First-principles data

Q: What does r²SCAN+U give for Tl2NiMnO6 (space group R3)?
A: The DOS effective mass of electrons m$_{de}$ is 0.21 m₀, the smallest vertical gap to the next band up among states near the conduction band edge is 1.42 eV, the smallest principal value of the conduction-band effective mass tensor is 0.33 m₀, the heaviest principal electron mass is 0.36 m₀, the splitting between the lowest and next conduction bands at the conduction band minimum is 1.59 eV and the density of states effective mass of holes m$_{dh}$ is 2.69 m₀.